Formula  Symmetry  System  Theory  Remark  Calculated band gap [eV]  measured
CrTi2HfC2N2  Cm  2 + 2 superlattice  PBEsol+DMFT  -  0.00  -
Bi₂CsPt₂Rb₃Sb₂  Amm2, no. 38  superlattice, 1/1 stacking  LMBJ  -  0.85  -
intermetallic Co₂Al₂Ga  P-3m1, no. 164  -  r2SCAN  -  0.00  -
ordered Mo₀.₅W₀.₅V₄  P4/n, no. 85  superlattice, 2/2 stacking  r2SCAN  -  0.00  -
Ca₂In₂S₅ (calcium indium sulfide)  -  freestanding sheet, parallel-stacked bilayer, S on top of S  HSE06+D3  -  1.86  -
ordered Al₀.₅In₀.₅Se  Pmmn, no. 59  superlattice, 2/2 stacking  PBEsol  doubtful: the gap is so narrow that the bands may be crossed or inverted  0.04  -
ordered Pd₂Al₁.₅Ga₁.₅  P2/c, no. 13  superlattice, 2/2 stacking  r2SCAN  -  0.00  -
BaFeO₆RuSr  F-43m, no. 216  superlattice, 1/1 stacking  PBEsol+U  not the ground state  0.00  -
LaRuGe (lanthanum ruthenium germanide)  P4/nmm, no. 129  -  r2SCAN+rVV10  -  0.00  -
La4GePTe2  Cmmm  -  LDA  -  0.00  -
intermetallic ZrIr₂Sn  Cmcm, no. 63  -  MGGAC  -  0.00  -
intermetallic YOs₂  Fd-3m, no. 227  -  HSE06  -  0.00  YOs2 (C14, P63/mmc): band gap = 0 eV (a metal, no gap)
intermetallic Ta₄MoWFe₂  P4/mmm, no. 123  superlattice, 1/1 stacking  HSE12s  -  0.00  -
Bi₂Po₂S  -  freestanding sheet, bilayer, 0° twist, Po atop S  PBEsol+D3  -  0.32  -
intermetallic TiMo  Pmmm, no. 47  superlattice, 1/1 stacking  r2SCAN  -  0.00  -
LaCeCu₂Si₂ (lanthanum cerium copper silicide)  P-6m2, no. 187  superlattice, 2/2 stacking  PBEsol  -  0.00  -
NiAuCuIn  P42/mmc  -  mBEEF  -  0.00  -
YTaS₄ (yttrium tantalum sulfide)  P2/m, no. 10  -  vdW-DF-cx  -  0.29  -
O₈Si₂TiZr  Pmma, no. 51  superlattice, 2/2 stacking  HSE06  -  4.24  -
AsPSbY₃  Pmmn, no. 59  superlattice, 2/2 stacking  PBEsol  -  0.00  -
intermetallic AgCu  Cmmm, no. 65  -  r2SCAN  -  0.00  -
intermetallic Ir₂PtNi  I-4m2, no. 119  -  HSE06  -  0.00  -
silicon(IV) selenide (SiSe₂)  Ibam, no. 72  -  LDA+SOC  -  1.79  SiSe2 (phase not stated): band gap = 2.4 eV
CoGeSi  P4/nbm, no. 125  superlattice, 2/2 stacking  PBEsol  -  0.00  -
Rb2Al2BiAsH2  Pm  1 + 1 superlattice  DD-r2SCANH  -  1.93  -
NbMoB₄ (niobium molybdenum boride)  P6/mmm, no. 191  superlattice, 1/1 stacking  HSEsol  -  0.00  -
potassium chloroaurate (KAuCl₄)  C2/c, no. 15  -  DD-PBE0  -  4.53  -
SrCaAg2P2  P-3m1  -  HSEsol  -  0.74  -
V2Ru4ZnSi  P4/mmm  1 + 1 superlattice  r2SCAN  -  0.00  -
CsKN₄NbV  Pmm2, no. 25  superlattice, 2/2 stacking  HSE06  -  1.81  -
Cr3Si-type trimolybdenum silicide  -  -  PBEsol+DMFT  -  0.00  band gap = 0 eV (a metal, no gap)
AgAsIn₃SbSe₂  Pmm2, no. 25  superlattice, 1/1 stacking  SOGGA  -  0.00  -